Calculated properties

PBEsol on r²SCAN+rVV10 geometries gives a rutile TiO$_{2}$ supercell (16 formula units) with 2 Ga and 1 Mo substituting for Ti atoms (lowest-energy configuration found, relaxed to zero stress, space group Cm, parent rutile axes with a ≤ b) (remark: not checked against measurements) a mean Born effective charge of Mo along a of 8.17 e, a mean Born effective charge of Mo along b of 8.17 e, a mean Born effective charge of Mo along c of 8.47 e, a mean Born effective charge of O along a of -2.92 e, a mean Born effective charge of O along b of -2.92 e and a mean Born effective charge of O along c of -3.53 e.